First-principles data

an O vacancy with added N near the interface of amorphous SiO2 on amorphous InGaZnO4, 6.3 Å into the amorphous InGaZnO4 from interface 2; HISS (remark: one site in one model; the glass itself may hold the carrier; includes a wider rearrangement of the stack; the same calculation in HSE06 missed its lab check); (+2/-1) charge transition level above the VBM of amorphous InGaZnO4: 2.83 eV
a-InGaZnO4 (cooling rate 270 K/ps), O atom (neighbours Ga at 1.87 Å (which has 4 O), In at 2.15 Å (4 O), In at 2.21 Å (6 O), In at 2.54 Å (6 O); 3.45 Å from the defect) at an O vacancy holding one H (charge 0; as H on metal; the missing O was bonded to 1 In, 1 Ga and 2 Zn; nearest metals Ga at 1.8 Å, Zn at 1.9 Å, Zn at 2.2 Å, In at 2.4 Å and Zn at 3.4 Å); r²SCAN (remark: a learned potential made the glass; it may ionize in a larger cell; this form is never the stable one in HSE06); s contribution to the local spin moment in the PAW sphere: 0.007 electrons; on-site p spin magnetisation within the PAW radius: 0.040 electrons
hexagonal lanthanum sesquioxide in P-3m1, complex of a native O interstitial and an Y-for-La substitution (O_i–Y_La), charge 0, on the O site with 6 La at 2.73 Å, atom: O with 1 O at 1.46 Å, 1 Y at 2.32 Å and 3 La at 2.49 to 3.12 Å, part of the defect; PBEsol ΔSCF on r2SCAN geometries (remark: such values missed their lab check); O 1s core-level shift with respect to the site-averaged pristine bulk value: 2.64 eV
4H-carborundum, complex of a native C interstitial and a P-for-C substitution (C_i–P_C), k-type C site, M = 1 μB (q = +2), M = 0 μB (q = +1), metastable structure at q = +1; HISS + one-dimensional multiphonon theory with HSE06 coupling (remark: the pair isn't bound at some charges; such values missed their lab check badly, and real capture can be far faster); hole-capture cross section of the +1 charge state at 300 K, direct multiphonon process: 1.3e-20 cm²
α-quartz silicon(IV) oxide, complex of interstitial K and a C-for-O substitution (K_i–C_O), charge 0, spin 1/2, about C1 symmetry, nucleus: O with 2 Si at 1.61 to 1.62 Å, 2.78 Å from the atom with the most spin; HSE; ¹⁷O principal hyperfine coupling constant (smallest in magnitude): 1.25 MHz; ¹⁷O principal hyperfine coupling constant (middle by magnitude): 1.30 MHz; largest-magnitude principal value of the ¹⁷O hyperfine tensor: -14.2 MHz; core contribution to the ¹⁷O Fermi contact term: 4.07 MHz
V_O containing one H in amorphous In_3Al_1Zn_2O_x, charge: -1, H–In bond: 1.72 Å, nearest O to H: 2.76 Å; r²SCAN (remark: a learned potential made the glass; this method's wavenumbers just missed their lab check); ω_max of H (harmonic): 1780 cm⁻¹; QTAIM charge of H: -0.34 e
amorphous In-Ga-Zn oxide (In:Ga:Zn = 2:3:1), Ga atom (with a share of the trapped electrons; neighbours O at 1.87, 1.89 and 1.90 Å; nearest metal Ga at 2.60 Å; 1.55 Å from the defect) at an O vacancy with one H 2.1 Å away (charge -1; as H on metal; the missing O was bonded to 1 In and 2 Ga; the metals nearest to the vacant site are Ga at 1.6 Å, Ga at 1.6 Å, In at 2.3 Å, Ga at 3.5 Å and Ga at 3.8 Å); r²SCAN (remark: such values missed their lab check; a learned potential made the glass; metals trap two of the electrons, and in HSE06 such forms are almost never as stable as charge +1); C_Q (e²qQ/h) of ⁷¹Ga: -7.3 MHz; EFG asymmetry parameter η: 0.63
gaseous SOCl2, name: thionyl chloride; binary-encounter-Bethe (BEB) theory on G0W0 levels//ωB97X-D3(BJ) (remark: this method missed its lab check); σ_max (total electron-impact ionization): 11.1 Å²
reaction Rh(C2H4)2(Cp)* → Rh(C2H4)(Cp)* + C2H4* on Rh(111) precovered with 12.7 H per nm², simulation cell of 1.57 nm² in the surface plane; rev-vdW-DF2 (remark: this method missed its lab check on clean surfaces' barriers; only an estimate, as no saddle converged); activation energy from the adsorbed reactant: 1.22 eV; transition-state energy relative to that on the clean surface, both referenced to the gas phase: 0.00 eV
gas-phase dissociation TaEtCl4 → TaEtCl3 + Cl; CCSD(T)//ωB97X-D3(BJ) (remark: not checked against measurements); energy required to break the bond at T = 0 K: 3.86 eV
conversion of the ring species cyclo[CH(SiCl)CHCHCHCH]* to cyclo[CH(Si)CHCHCHCH]* with release of Cl* onto Si/Ti-terminated Ti5Si3(0001); harmonic transition-state theory on r2SCAN+rVV10//rev-vdW-DF2 (remark: the same calculation in rev-vdW-DF2 missed its lab check on barriers; run without spin, with rev-vdW-DF2's change with spin added; the program warned about an electronic state); log10(kf/s⁻¹) at 200 °C: 12.0; log10(kf/s⁻¹) at 300 °C: 12.1; log10(kf/s⁻¹) at 400 °C: 12.2; log10 of the reverse reaction rate per site in s⁻¹ at unit coverages and 300 °C: 0.7
clean platinum (111) surface, ordered monolayer of the amine C4H11N (R-NH2 → RNH2*, R = butyl), areal density 3.75 nm⁻², 1-molecule supercell; rev-vdW-DF2 (remark: not checked against measurements); per-molecule reaction energy ΔEr (from the uncoated surface and gaseous reactant, ΔEr < 0 favorable): -1.38 eV; reaction energy per unit area relative to the uncoated surface and gas-phase molecules (negative = favorable): -5.2 eV/nm²; work function of the bare surface: 5.99 eV
(Ta, N) co-substituted perovskite BaZrO3 (1 Ta on Zr sites and 1 N on O sites per 8 formula units), lowest-energy configuration found, zero stress, space group P4, pseudocubic axes a ≤ b ≤ c, single-domain response at 0 K and constant strain; r2SCAN+rVV10 with PBEsol's Born charges and ε∞ (remark: not checked against measurements; its symmetry isn't settled); relative permittivity εr in the b direction from the D–E chord between ±1 MV/cm: 54.1; b-axis polarization induced by an electric field of 1 MV/cm: 4.70 μC cm⁻²; stored energy density ∫E dP from 0 to 1 MV/cm along b: 2.34 J/cm³
rock salt AlN with Fe on 4.17% of the cation sites, stress-free, one quasi-random Al46Fe2N48 cell; HSE06 on r2SCAN+rVV10 geometries (remark: the same calculation in r2SCAN+rVV10 missed its lab check); ΔE vs. wurtzite (B4): 295.7 meV per formula unit
In-Ga-Zn oxide (amorphous, 3:1:1 metal atomic ratio), O atom (bonded to 3 In; 2.78 Å from the defect) at interstitial H (charge -1; as a hydroxyl; nearest metals Ga at 2.5 Å, In at 2.6 Å, In at 2.6 Å, Ga at 2.6 Å and In at 3.1 Å); LAK on r2SCAN geometries (remark: such values missed their lab check; a learned potential made the glass; metals trap two of the electrons, and in HSE06 such forms are almost never as stable as charge +1); NQCC C_Q for ¹⁷O: 3.27 MHz
molybdenum in Im-3m, randomly distributed substitutional Sb on Mo sites, 3.0 for every 100 atomic sites of the perfect crystal; LDA on PBEsol geometries; g(EF), electronic density of states per atom at the Fermi level: 0.57 states/(eV atom)